Calculated properties

Formula  Space group  System  Theory  Ionization energy [eV]
MgBe2N2  P-3m1  (10-11) surface, 6.8 Å film  HSE06  4.77
orthorhombic Sn₂Ge₃SeTe₄(100) slab  Imm2  6.3 Å thick film  HSE06  4.68
rhombohedral CdGaSbSe(112̄0) slab  R3m  19.4 Å thick film  r2SCAN  5.11
HfSn2S6  -  sheet  sX-LDA  7.52
monoclinic InAlPAs(010) slab  Cm  8.2 Å thick film  WC  5.26
Hf₅S₈Se₂  -  two-dimensional crystal  HSE12s  6.84
CsCuAs  C2/m  (010) surface, 6.2 Å film  N12  2.71
orthorhombic SrPb₂F₆(100) slab  Immm  8.3 Å thick film  PBEsol  6.29